Relaxed structures from a DFT study of interstitial H near the interface of HfO2 on In-terminated InP(001)

They can include metastable forms and reference structures, such as a clean host or a free molecule. Learned potentials proposed many of the starting structures, and made any amorphous part.

A periodic cell (H3Hf40In48O91P40, charge -1), relaxed in r2SCAN:
222
Lattice="11.8136 0 0 0 11.8136 0 -0.8021 0.7051 27.9106" pbc="T T T"
O 1.32 1.723 0.124
In 11.696 8.876 0.245
In 9.096 5.649 0.285
In 5.265 9.345 0.314
In 8.616 0.184 0.621
In 11.518 3.131 0.824
In 2.699 0.215 1.138
P 7.109 4.533 1.522
P 3.983 7.61 1.643
P 10.01 7.603 1.644
P 1.299 4.89 1.659
P 4.287 1.982 1.844
P 6.879 10.603 1.854
P 1.012 10.443 1.979
P 9.948 1.688 2.127
In 5.6 6.111 3.026
In 2.623 3.402 3.25
In 11.518 6.161 3.201
In 8.447 9.061 3.175
In 2.613 8.989 3.346
In 5.531 0.292 3.381
In 8.395 3.247 3.367
In 11.45 0.183 3.501
P 6.998 7.561 4.636
P 1.202 1.777 4.711
P 9.978 4.728 4.7
P 4.159 4.775 4.717
P 1.093 7.59 4.799
P 9.905 10.475 4.778
P 4.033 10.575 4.767
P 7.006 1.731 4.85
In 11.44 3.202 6.174
In 2.628 6.157 6.244
In 8.479 6.153 6.205
In 5.552 9.058 6.177
In 8.509 0.211 6.264
In 2.574 0.258 6.253
In 5.515 3.245 6.258
In 11.436 9.08 6.273
P 9.996 1.71 7.687
P 4.042 1.752 7.707
P 1.098 4.677 7.657
P 7.017 4.688 7.721
P 9.953 7.6 7.71
P 4.066 7.651 7.717
P 7.025 10.523 7.682
P 1.083 10.602 7.718
In 5.549 0.231 9.099
In 11.428 0.242 9.24
In 2.533 3.221 9.17
In 8.489 3.167 9.163
In 5.502 6.138 9.206
In 11.452 6.139 9.175
In 2.557 9.112 9.196
In 8.508 9.079 9.202
P 6.999 1.663 10.621
P 9.986 4.635 10.622
P 4.069 10.631 10.601
P 1.085 1.779 10.694
P 3.939 4.714 10.678
P 1.07 7.632 10.676
P 7.026 7.596 10.651
P 9.999 10.51 10.71
In 5.39 3.106 11.988
In 5.555 9.145 12.032
In 2.624 0.314 12.082
In 8.513 6.08 12.104
In 8.468 11.973 12.103
In -0.337 3.3 12.21
In 2.442 6.165 12.254
In 11.409 8.992 12.286
P 6.898 4.559 13.389
P 9.911 1.734 13.52
P 4.077 7.747 13.528
P 1.259 10.587 13.533
P 6.973 10.54 13.629
P 4.037 1.739 13.725
P 9.897 7.447 13.707
P 0.835 4.873 13.879
In 11.3 11.896 14.738
In 5.625 6.209 14.77
In 8.128 2.95 14.861
In 2.702 3.561 14.886
In 8.354 8.952 15.043
In 2.89 9.362 15.087
In 5.653 12.117 15.112
O 10.19 10.181 15.269
O 4.041 5.109 15.694
In 10.924 6.08 15.695
O 9.206 4.45 15.874
O 7.088 7.209 15.894
O 7.166 1.463 15.976
O 4.34 10.588 16.134
H 1.975 8.523 16.276
O -0.103 11.78 16.79
O -0.466 7.854 16.906
O 2.312 3.32 17.044
O 1.264 5.709 17.127
Hf 10.788 9.823 17.112
O 11.138 2.864 17.234
O 8.631 9.01 17.204
Hf 3.352 5.233 17.53
O 4.966 1.186 17.655
O 7.142 3.532 17.724
Hf 9.196 3.898 17.743
O 6.772 11.205 17.811
O 10.575 5.547 17.89
Hf 7.355 7.299 17.88
O 3.149 7.198 17.965
Hf 4.778 10.95 18.019
O 9.076 1.874 18.114
Hf 7.091 1.467 18.163
Hf 0.414 4.183 18.231
O 0.817 9.491 18.235
Hf 10.995 1.056 18.342
Hf 1.044 7.483 18.3
O 9.794 11.082 18.348
Hf 3.294 2.079 18.386
O 4.491 3.833 18.372
O 5.595 6.216 18.367
O 6.049 8.689 18.427
O 2.923 11.833 18.614
O 8.121 5.414 18.89
O 1.032 2.221 19.033
Hf 8.095 10.121 19.035
Hf 6.204 4.466 19.369
O 8.692 7.813 19.401
O 1.924 4.824 19.48
Hf 4.432 7.675 19.467
O 4.076 9.753 19.55
O 0.375 11.645 19.618
O 10.607 4.034 19.681
Hf 1.907 10.346 19.735
O 6.357 2.52 19.875
Hf 9.785 6.2 19.93
O 7.721 12.148 19.938
H 1.048 2.052 19.986
O -0.134 7.021 19.993
O 2.235 8.171 20.037
O 3.488 2.566 20.28
O 10.421 1.361 20.494
O 4.233 5.701 20.527
O 9.495 10.012 20.631
O 6.832 9.737 20.669
O 5.032 12.058 20.678
Hf 10.954 11.34 21.237
Hf 2.743 4.355 21.256
Hf 6.768 1.294 21.412
Hf 10.067 3.109 21.415
O 6.605 5.034 21.446
O 0.591 9.811 21.415
O 4.919 8.021 21.472
Hf 5.016 10.184 21.497
O 2.888 11.04 21.542
O 9.341 5.123 21.627
Hf 1.023 7.728 21.735
Hf 3.454 1.208 21.794
O 1.949 2.666 22.109
O 8.189 2.679 22.052
Hf 8.212 9.824 22.157
O 1.806 5.855 22.383
Hf 5.165 6.172 22.366
O 5.073 1.989 22.601
O 8.151 7.928 22.599
O 6.71 11.326 22.624
O 0.461 12.197 22.577
O 9.66 11.158 22.847
O -0.485 3.251 22.853
O 4.123 4.456 22.919
O -0.423 7.688 22.992
O 2.356 8.712 23.027
Hf 7.93 4.651 23.14
Hf 1.646 10.64 23.272
O 4.636 10.198 23.485
O 2.724 0.788 23.743
Hf 0.786 2.042 23.792
O 6.567 6.018 23.903
O 4.017 6.712 24.14
O 6.657 3.286 24.335
O 9.119 5.968 24.331
O 8.01 9.841 24.345
O -0.053 10.031 24.331
Hf 4.701 2.98 24.435
O 9.117 3.464 24.466
Hf 2.158 5.694 24.455
O 2.279 3.596 24.57
Hf 8.035 7.749 24.577
O 10.839 0.922 24.683
Hf 6.246 10.915 24.658
O 5.953 8.391 24.783
Hf 3.739 8.762 24.8
Hf 9.866 10.819 24.82
O 0.142 5.909 24.878
Hf -0.121 8.072 24.946
O 5.225 0.905 24.963
O 2.48 10.36 25.134
O 7.994 12.111 25.179
Hf 10.383 4.742 25.347
O 1.948 7.608 25.31
O 9.793 8.592 25.431
Hf 7.948 2.207 25.583
O -0.02 3.238 25.623
Hf 5.483 6.515 25.757
Hf 3.395 12.082 25.79
O 1.44 1.209 25.889
O 4.997 4.569 25.935
O 4.858 10.427 26.15
O 3.722 2.378 26.369
O 7.34 6.851 26.434
Hf -0.593 1.249 26.569
Hf 1.866 3.259 26.575
O 2.218 5.22 26.64
O 4.149 7.71 26.661
O 10.643 11.142 26.762
O 9.514 2.216 26.9
O 0.209 8.238 27.089
O 6.773 2.292 27.23
O 9.785 5.112 27.221
In 1.985 7.16 27.553
In 5.143 3.473 27.823
H 8.527 11.312 27.782
O 3.119 11.644 27.757

A periodic cell (H3Hf40In48O91P40, charge -1), relaxed in r2SCAN:
222
Lattice="11.8136 0 0 0 11.8136 0 -0.8021 0.7051 27.9106" pbc="T T T"
In 2.226 6.085 0.085
O 1.446 1.558 0.165
In 11.577 8.827 0.188
In 5.194 9.06 0.177
In 9.058 5.469 0.387
In 10.847 3.361 0.56
In 8.442 0.072 0.655
In 2.72 0.06 1.122
P 6.88 4.585 1.627
P 3.812 7.478 1.655
P 9.902 7.589 1.662
P 1.003 4.574 1.808
P 6.736 10.403 1.83
P 4.255 1.859 1.899
P 0.967 10.338 1.966
P 9.847 1.565 2.101
In 5.366 6.024 3.095
In 11.382 6.128 3.223
In 8.383 9 3.187
In 2.553 3.214 3.277
In 8.279 3.155 3.29
In 11.376 0.087 3.433
In 5.489 0.157 3.387
In 2.523 8.891 3.354
P 6.906 7.47 4.641
P 1.104 1.643 4.748
P 9.867 4.621 4.704
P 4.016 4.646 4.793
P 1.015 7.502 4.84
P 9.848 10.406 4.799
P 3.968 10.466 4.798
P 6.949 1.634 4.861
In 11.372 3.125 6.159
In 8.394 6.065 6.191
In 5.512 8.972 6.188
In 2.517 0.16 6.262
In 5.461 3.145 6.254
In 2.535 6.069 6.279
In 11.364 9.003 6.274
In 8.467 11.956 6.262
P 9.966 1.62 7.718
P 3.996 1.66 7.722
P 1.029 4.58 7.692
P 6.956 4.599 7.744
P 9.889 7.507 7.71
P 4.029 7.552 7.742
P 6.995 10.441 7.699
P 1.039 10.498 7.743
In 5.525 11.973 9.091
In 8.476 3.105 9.157
In 2.522 3.153 9.172
In 5.492 6.079 9.233
In 11.403 6.075 9.171
In 2.536 9.029 9.199
In 8.479 8.995 9.207
In 11.417 11.971 9.251
P 7.002 1.588 10.608
P 9.959 4.577 10.632
P 4.062 10.542 10.593
P 1.089 1.697 10.689
P 3.941 4.643 10.71
P 1.054 7.549 10.683
P 7.021 7.524 10.703
P 10.008 10.399 10.727
In 5.473 3.079 11.996
In 8.535 6.023 12.149
In 5.538 9.088 12.056
In 8.483 11.898 12.076
In 2.631 12.038 12.059
In -0.311 3.254 12.161
In 2.461 6.128 12.26
In 11.436 8.909 12.327
P 9.953 1.676 13.435
P 6.951 4.511 13.463
P 1.284 10.521 13.55
P 4.111 1.644 13.639
P 4.06 7.711 13.578
P 6.998 10.487 13.607
P 0.915 4.763 13.826
P 9.966 7.338 13.773
In 11.327 11.874 14.697
In 2.808 3.45 14.801
In 5.623 6.161 14.798
In 8.297 2.912 14.865
In 8.411 8.92 15.022
In 2.968 9.4 15.13
In 5.761 12.134 15.095
O 10.159 10.218 15.226
O 4.009 5.072 15.606
In 11.071 6.02 15.789
O 7.265 1.461 15.944
O 9.525 4.313 15.864
O 7.114 7.211 15.876
O 4.511 10.606 16.053
H 2.155 8.971 16.584
O -0.337 7.979 16.734
O -0.201 11.836 16.764
O 2.572 3.105 16.861
O 1.046 5.698 17.149
Hf 10.745 9.867 17.099
O 8.678 9.089 17.198
Hf 3.252 5.144 17.479
O 5.144 1.154 17.606
O 7.087 3.594 17.679
Hf 9.014 4.063 17.771
O 3.095 7.154 17.847
O 6.898 11.233 17.815
O 9.184 2.007 17.892
O -0.003 2.881 17.917
O 10.322 5.758 17.883
Hf 7.234 7.376 17.866
Hf 4.909 10.865 17.976
Hf 7.181 1.509 18.167
Hf 1.075 7.595 18.21
Hf 3.485 2.032 18.265
O 5.519 6.292 18.332
O 5.903 8.802 18.303
Hf 11.023 1.135 18.375
O 4.504 3.851 18.361
O 0.638 9.588 18.367
O 3.011 11.797 18.401
O 9.935 11.082 18.568
Hf 0.165 4.597 18.802
O 7.913 5.575 18.915
Hf 8.142 10.142 19.072
O 2.143 4.876 19.226
Hf 4.324 7.676 19.445
O 8.524 7.935 19.393
Hf 6.075 4.571 19.474
O 4.055 9.797 19.548
O 10.014 4.16 19.588
O 0.587 11.993 19.629
Hf 1.954 10.48 19.673
O -0.133 6.85 19.84
O 6.408 2.59 19.85
O 2.218 8.209 19.936
O 7.828 12.244 19.934
Hf 9.594 6.317 19.989
O 3.195 2.493 20.174
O 10.453 1.49 20.472
O 4.268 5.649 20.501
O 6.847 9.809 20.656
O 9.505 9.904 20.659
O 5.097 12.131 20.675
O 0.404 4.068 20.772
Hf 10.865 11.33 21.03
Hf 2.403 4.349 21.196
O 0.581 9.937 21.294
Hf 6.875 1.421 21.439
O 4.912 8.032 21.396
Hf 10.301 3.277 21.457
O 6.593 5.04 21.486
Hf 5.032 10.233 21.457
O 2.893 11.157 21.475
H 0.873 1.04 21.658
O 9.406 5.243 21.709
Hf 1.077 7.793 21.71
Hf 3.55 1.306 21.79
O 8.325 2.764 22.038
Hf 8.233 9.894 22.197
O 2.074 2.688 22.304
O 1.97 6.034 22.345
O 0.451 0.571 22.4
Hf 5.115 6.174 22.368
O 5.149 2.159 22.556
O 8.212 8.001 22.592
O 6.778 11.437 22.613
O 9.793 11.206 22.755
O -0.385 7.803 22.921
O 2.388 8.83 22.902
O 4.026 4.578 23.076
O -0.482 3.371 23.173
Hf 7.951 4.69 23.189
Hf 1.707 10.688 23.235
O 4.726 10.213 23.437
O 2.736 0.752 23.711
O 6.596 6.088 23.889
Hf 0.909 2.125 23.973
O 4.155 6.888 24.151
O 9.196 6.019 24.261
O 8.134 9.941 24.323
O 0.049 10.073 24.276
O 6.643 3.378 24.403
Hf 4.694 3.084 24.481
O 9.069 3.511 24.525
Hf 2.389 5.748 24.508
O 0.385 5.974 24.611
Hf 8.175 7.798 24.59
Hf 6.332 10.996 24.644
O 11.035 0.895 24.701
O 2.369 3.606 24.711
O 6.146 8.507 24.811
Hf 3.839 8.857 24.846
Hf 10.003 10.866 24.781
O 5.233 0.976 24.919
Hf 0.031 8.062 24.912
Hf 10.653 4.717 24.963
O 2.538 10.407 25.084
O 8.045 12.229 25.119
O 2.07 7.695 25.243
O 9.926 8.676 25.381
Hf 7.939 2.288 25.645
O 0.099 3.172 25.691
Hf 5.621 6.634 25.774
Hf 3.453 12.114 25.811
O 1.545 1.213 25.911
O 4.937 4.711 25.953
O 4.918 10.505 26.092
O 7.471 6.851 26.449
O 3.789 2.416 26.483
Hf -0.548 1.295 26.646
Hf 1.895 3.269 26.726
O 2.174 5.269 26.726
O 4.39 7.943 26.697
O 10.529 5.22 26.792
O 10.632 11.168 26.772
O 9.556 2.273 26.929
O 0.171 8.185 27.081
O 6.748 2.336 27.302
H 8.328 11.316 27.608
O 3.146 11.505 27.734
In 5.124 3.55 27.863

A periodic cell (H3Hf40In48O91P40, charge +1), relaxed in HSE06:
222
Lattice="11.8136 0 0 0 11.8136 0 -0.8021 0.7051 27.9106" pbc="T T T"
O 1.329 1.714 0.107
In 11.711 8.883 0.237
In 9.049 5.672 0.284
In 5.268 9.355 0.285
In 8.604 0.172 0.631
In 11.515 3.109 0.83
In 2.701 0.209 1.11
P 7.111 4.5 1.544
P 4.008 7.59 1.618
P 1.3 4.851 1.682
P 10.041 7.574 1.658
P 4.304 1.938 1.87
P 6.891 10.562 1.861
P 1.035 10.425 1.98
P 9.957 1.66 2.13
In 5.6 6.085 3.015
In 11.534 6.122 3.221
In 8.461 9.018 3.168
In 2.622 3.36 3.253
In 2.633 8.957 3.323
In 5.55 0.251 3.39
In 8.409 3.212 3.372
In 11.457 0.149 3.489
P 7.004 7.526 4.633
P 1.204 1.734 4.719
P 4.166 4.741 4.704
P 9.982 4.692 4.719
P 1.115 7.569 4.791
P 9.912 10.441 4.766
P 4.043 10.536 4.769
P 7.019 1.7 4.854
In 2.582 0.22 6.246
In 8.515 0.171 6.248
In 5.521 3.213 6.242
In 11.449 3.162 6.174
In 2.639 6.127 6.223
In 8.477 6.12 6.204
In 5.563 9.026 6.17
In 11.444 9.045 6.251
P 1.109 4.649 7.637
P 4.047 1.725 7.692
P 10.001 1.662 7.686
P 7.009 4.657 7.722
P 4.075 7.614 7.711
P 9.959 7.57 7.69
P 7.032 10.49 7.672
P 1.087 10.563 7.709
In 8.493 3.132 9.144
In 2.537 3.194 9.143
In 11.453 6.102 9.142
In 5.55 12.014 9.074
In 5.512 6.119 9.207
In 8.515 9.042 9.178
In 2.566 9.082 9.179
In 11.44 12.013 9.23
P 6.997 1.634 10.597
P 9.992 4.602 10.592
P 1.067 7.599 10.644
P 7.042 7.57 10.641
P 4.072 10.603 10.578
P 1.089 1.752 10.66
P 3.932 4.69 10.664
P 10.007 10.464 10.696
In 5.414 3.103 11.965
In 5.552 9.112 12.006
In 2.611 12.091 12.044
In 8.523 6.038 12.077
In 8.478 11.946 12.069
In -0.344 3.252 12.169
In 2.454 6.17 12.222
In 11.429 8.956 12.271
P 6.904 4.55 13.369
P 9.915 1.7 13.482
P 4.075 7.725 13.508
P 1.255 10.561 13.499
P 6.981 10.513 13.579
P 4.037 1.722 13.659
P 9.907 7.402 13.683
P 0.876 4.816 13.805
In 11.286 11.853 14.706
In 8.158 2.949 14.817
In 5.624 6.19 14.755
In 2.74 3.536 14.869
In 8.36 8.933 15.014
In 2.92 9.386 15.047
In 5.677 12.118 15.04
O 10.184 10.143 15.218
O 4.048 5.08 15.662
In 10.963 6.067 15.658
O 9.273 4.438 15.805
O 7.143 1.486 15.903
O 7.077 7.211 15.853
O 4.389 10.637 16.038
H 2.104 8.695 16.377
O -0.121 11.738 16.742
O -0.399 7.835 16.793
O 2.342 3.281 16.992
O 1.262 5.67 17.067
Hf 10.78 9.793 17.075
O 11.148 2.841 17.197
O 8.643 8.989 17.162
Hf 3.346 5.202 17.511
O 4.976 1.169 17.64
O 7.166 3.531 17.682
Hf 9.215 3.888 17.693
O 10.605 5.535 17.796
Hf 7.352 7.311 17.849
O 6.778 11.206 17.759
O 3.133 7.159 17.944
O 9.079 1.862 18.044
Hf 4.788 10.933 17.957
Hf 7.09 1.468 18.123
Hf 0.416 4.158 18.194
Hf 10.987 1.029 18.303
Hf 1.04 7.452 18.277
O 0.752 9.447 18.25
O 9.796 11.06 18.31
Hf 3.302 2.052 18.364
O 4.499 3.822 18.354
O 5.606 6.222 18.355
O 6.04 8.7 18.379
O 2.925 11.804 18.545
O 8.141 5.416 18.829
O 1.031 2.203 18.99
Hf 8.084 10.137 19.015
Hf 6.221 4.465 19.332
O 1.942 4.797 19.419
Hf 4.422 7.672 19.442
O 8.685 7.806 19.368
O 4.073 9.751 19.508
O 10.567 4.041 19.61
O 0.374 11.637 19.589
Hf 1.902 10.337 19.7
O 6.376 2.524 19.835
H 1.049 2.026 19.938
Hf 9.771 6.19 19.906
O 7.699 12.15 19.888
O -0.136 6.985 19.959
O 2.228 8.165 19.998
O 3.469 2.543 20.256
O 10.411 1.349 20.442
O 4.219 5.708 20.504
O 6.826 9.741 20.646
O 9.471 10.028 20.606
O 5.023 12.061 20.672
Hf 2.751 4.345 21.227
Hf 10.948 11.333 21.207
Hf 6.75 1.295 21.381
Hf 10.044 3.097 21.362
O 6.607 5.045 21.411
O 4.917 8.017 21.434
O 0.586 9.803 21.388
Hf 5.008 10.179 21.464
O 2.875 11.038 21.507
O 9.34 5.116 21.596
Hf 1.03 7.726 21.711
Hf 3.447 1.203 21.786
O 8.183 2.678 22.032
O 1.956 2.668 22.1
Hf 8.202 9.823 22.144
Hf 5.161 6.164 22.337
O 1.802 5.842 22.353
O 5.071 1.983 22.586
O 8.146 7.933 22.598
O 6.719 11.338 22.598
O 0.45 12.189 22.55
O -0.507 3.206 22.789
O 9.671 11.121 22.832
O 4.138 4.437 22.868
O -0.389 7.68 22.991
O 2.369 8.712 22.988
Hf 7.93 4.644 23.126
Hf 1.631 10.632 23.245
O 4.654 10.192 23.456
O 2.701 0.774 23.721
Hf 0.77 2.037 23.756
O 6.553 5.998 23.885
O 3.993 6.68 24.121
O 6.655 3.28 24.331
O 9.096 5.964 24.34
O 7.982 9.847 24.335
O -0.057 10.029 24.329
Hf 4.702 2.986 24.415
Hf 2.108 5.706 24.431
O 9.105 3.476 24.473
O 2.272 3.614 24.55
Hf 8.011 7.751 24.566
Hf 6.235 10.947 24.632
O 10.825 0.911 24.67
O 5.926 8.353 24.759
Hf 3.739 8.751 24.752
Hf 9.856 10.816 24.809
O 5.194 0.922 24.947
O 0.099 5.912 24.902
Hf -0.14 8.076 24.942
O 2.493 10.354 25.096
O 7.982 12.123 25.173
O 1.926 7.614 25.273
Hf 10.343 4.752 25.39
O 9.774 8.604 25.417
Hf 7.943 2.214 25.589
O -0.039 3.246 25.601
Hf 5.46 6.499 25.732
Hf 3.374 12.082 25.767
O 1.427 1.222 25.861
O 5.007 4.548 25.963
O 4.869 10.438 26.134
O 3.702 2.383 26.377
O 7.308 6.855 26.437
Hf -0.6 1.254 26.544
Hf 1.849 3.271 26.538
O 2.195 5.234 26.628
O 4.12 7.701 26.627
O 10.638 11.143 26.762
O 9.519 2.241 26.893
O 0.216 8.237 27.097
O 6.77 2.28 27.253
O 9.741 5.117 27.276
In 2.009 7.178 27.506
O 3.104 11.628 27.738
In 5.132 3.445 27.82
H 8.535 11.32 27.787

A periodic cell (H3Hf40In48O91P40, charge -1), relaxed in HSE06:
222
Lattice="11.8136 0 0 0 11.8136 0 -0.8021 0.7051 27.9106" pbc="T T T"
O 1.347 1.624 0.24
In 9.147 5.599 0.181
In 11.713 8.832 0.25
In 5.29 9.327 0.279
H 9.569 10.496 0.258
In 8.771 0.2 0.625
In 11.558 3.139 0.75
In 2.734 0.158 1.16
P 7.173 4.504 1.529
P 4.041 7.573 1.633
P 1.337 4.847 1.694
P 10.06 7.5 1.651
P 6.95 10.577 1.794
P 4.324 1.925 1.884
P 1.057 10.375 2.01
P 10.039 1.722 2.161
In 5.655 6.076 2.998
In 8.488 9.015 3.108
In 11.559 6.088 3.226
In 2.647 3.343 3.252
In 2.669 8.927 3.338
In 5.605 0.224 3.353
In 8.44 3.224 3.371
In 11.504 0.151 3.481
P 7.051 7.53 4.619
P 1.248 1.722 4.737
P 4.208 4.732 4.693
P 10.013 4.682 4.745
P 9.943 10.429 4.736
P 7.054 1.684 4.838
P 1.144 7.541 4.8
P 4.091 10.525 4.762
In 2.635 0.207 6.244
In 8.554 0.157 6.228
In 11.49 3.15 6.18
In 5.563 3.204 6.225
In 2.685 6.109 6.221
In 8.516 6.13 6.202
In 5.609 9.017 6.161
In 11.475 9.041 6.231
P 1.149 4.644 7.643
P 10.041 1.643 7.679
P 4.095 1.719 7.687
P 7.051 4.652 7.708
P 4.122 7.603 7.704
P 9.997 7.578 7.691
P 1.127 10.549 7.695
P 7.078 10.481 7.668
In 8.546 3.132 9.13
In 2.588 3.189 9.142
In 11.493 6.109 9.145
In 5.599 12.011 9.068
In 5.568 6.117 9.205
In 8.556 9.041 9.192
In 2.602 9.065 9.168
In 11.478 11.991 9.223
P 7.063 1.627 10.577
P 1.125 1.739 10.634
P 10.023 4.613 10.586
P 3.992 4.689 10.649
P 1.102 7.605 10.649
P 4.116 10.585 10.551
P 7.09 7.564 10.656
P 10.053 10.452 10.711
In 5.496 3.109 11.943
In 5.592 9.117 12.014
In 2.651 12.074 12.01
In -0.285 3.266 12.145
In 8.58 6.047 12.119
In 8.522 11.941 12.081
In 2.495 6.156 12.213
In -0.355 8.936 12.316
P 6.945 4.561 13.387
P 9.952 1.727 13.462
P 4.091 7.744 13.497
P 1.282 10.582 13.493
P 4.119 1.684 13.568
P 7.027 10.508 13.585
P 0.941 4.8 13.763
P 9.984 7.358 13.754
In 11.323 11.895 14.705
In 8.211 2.954 14.843
In 2.821 3.484 14.759
In 5.613 6.187 14.764
In 8.405 8.915 15.028
In 2.951 9.41 15.048
In 5.705 12.12 15.048
O 10.201 10.195 15.2
O 4.01 5.105 15.578
O 9.31 4.47 15.821
In 10.998 6 15.825
O 7.114 1.535 15.9
O 7.045 7.237 15.869
O 4.422 10.657 16.016
H 2.104 8.83 16.409
O -0.16 11.854 16.749
O 2.484 3.157 16.793
O -0.434 7.914 16.776
O 0.985 5.616 17.142
Hf 10.756 9.876 17.081
O 8.612 9.071 17.164
O 11.078 3.029 17.448
Hf 3.203 5.138 17.444
O 4.957 1.157 17.664
O 7.057 3.572 17.726
Hf 9.06 3.966 17.742
O 6.769 11.238 17.805
O 9.008 1.886 17.938
O 10.37 5.697 17.947
O 2.981 7.126 17.885
Hf 7.192 7.399 17.872
Hf 4.782 10.892 17.967
Hf 7.029 1.51 18.173
Hf 10.952 1.148 18.33
Hf 3.251 2.057 18.312
O 4.435 3.835 18.326
Hf 0.943 7.489 18.276
O 5.811 8.778 18.291
O 0.668 9.506 18.288
O 9.795 11.141 18.328
O 5.462 6.288 18.374
O 2.891 11.792 18.486
Hf 0.16 4.294 18.677
H 1.022 2.301 18.793
O 7.899 5.575 18.848
Hf 8.114 10.207 19.034
O 2.091 4.758 19.17
Hf 6.064 4.521 19.375
Hf 4.246 7.666 19.444
O 8.529 7.947 19.379
O 9.98 4.112 19.599
O 3.987 9.781 19.558
O 0.382 11.783 19.596
Hf 1.854 10.415 19.704
O 6.305 2.569 19.882
Hf 9.576 6.276 19.932
O 7.705 12.238 19.925
O -0.215 6.948 19.953
O 2.145 8.176 19.983
O 3.238 2.53 20.242
O 10.442 1.518 20.485
O 4.091 5.662 20.538
O 6.814 9.805 20.643
O 9.493 10.134 20.617
O 0.337 4.053 20.745
O 5.021 12.101 20.729
Hf 2.331 4.295 21.152
Hf 10.952 11.481 21.232
Hf 6.783 1.389 21.429
O 4.874 8.004 21.397
O 0.543 9.886 21.388
Hf 4.985 10.204 21.446
Hf 10.276 3.304 21.468
O 6.503 5.009 21.451
O 2.834 11.095 21.517
O 9.321 5.213 21.7
Hf 0.97 7.785 21.731
Hf 3.418 1.255 21.803
O 8.265 2.742 22.056
Hf 8.218 9.893 22.142
O 1.986 2.671 22.322
Hf 5.024 6.124 22.316
O 1.812 5.965 22.384
O 8.203 7.985 22.547
O 5.041 2.082 22.589
O 6.742 11.393 22.641
O 0.43 12.266 22.616
O 9.686 11.195 22.855
O -0.454 7.718 22.996
O 2.307 8.758 23
O 3.945 4.525 23.107
Hf 7.882 4.62 23.134
O -0.582 3.406 23.258
Hf 1.622 10.679 23.266
O 4.643 10.183 23.439
O 2.728 0.751 23.778
Hf 0.772 2.061 23.905
O 6.533 6.054 23.855
O 4.04 6.798 24.126
O 9.098 5.943 24.312
O 8.054 9.848 24.304
O -0.05 10.024 24.341
Hf 4.641 3.007 24.431
O 6.582 3.279 24.362
Hf 2.226 5.672 24.394
Hf 8.062 7.747 24.51
O 8.983 3.444 24.584
Hf 6.259 10.881 24.637
O 2.178 3.597 24.696
O 10.84 0.915 24.763
O 0.191 5.9 24.847
O 6.006 8.469 24.803
Hf 3.739 8.8 24.782
Hf 9.893 10.804 24.823
Hf -0.098 8.046 24.942
O 5.221 0.897 24.97
O 2.47 10.367 25.128
Hf 10.437 4.674 25.186
O 1.974 7.596 25.285
O 7.96 12.047 25.29
O 9.811 8.567 25.428
Hf 7.848 2.161 25.62
Hf 5.503 6.542 25.701
Hf 3.4 12.085 25.785
O 1.434 1.23 25.922
O -0.08 3.235 25.894
O 4.994 4.614 26
O 4.838 10.431 26.133
O 3.721 2.39 26.416
O 7.349 6.861 26.407
Hf -0.604 1.207 26.648
O 4.172 7.745 26.644
Hf 1.855 3.28 26.673
O 2.24 5.228 26.724
O 10.677 11.081 26.783
O 9.419 2.028 26.986
O 0.252 8.216 27.109
O 9.806 5.053 27.157
O 6.76 2.272 27.323
In 2.06 7.182 27.49
In 5.138 3.472 27.826
O 3.127 11.607 27.768
